monoclinic Fe1 Mn1 O6 Y2 (No. 14) by r2SCAN+U -> energy above the convex hull 20 meV per atom, calculated density 5.65 g cm⁻³